With r2SCAN+rVV10, we obtain for the reaction Hf(NEtMe)4 → Hf(NEtMe)3* + NEtMe* (opening one of the surface's Si-O bonds; Hf(NEtMe)4 = tetrakis(ethylmethylamido)hafnium) on F-terminated amorphous SiO₂ (4.1 F nm⁻²) (1.45 nm² periodic slab model) (remark: not checked against measurements; one patch of a glass that a learned potential made; the slab has a lower form) an energy change from isolated reactants to adsorbed products, surface annealed of -1.72 eV.